Computed values

compound & symmetry & theory & result \\
\hline
C$_{11}$H$_{12}$Au$_2$Cl$_8$N$_2$ & #46 & r2SCAN+rVV10 & mean net atomic charge of N from Bader analysis -1.34 e; mean net atomic charge of H from Bader analysis 0.14 e; mean net atomic charge of Au from Bader analysis 0.84 e; mean net atomic charge of C from Bader analysis 0.24 e; mean net atomic charge of Cl from Bader analysis -0.42 e \\
AsF$_3$ & #33 & r2SCAN+rVV10 & mean net atomic charge of As from Bader analysis 2.10 e; mean net atomic charge of F from Bader analysis -0.70 e \\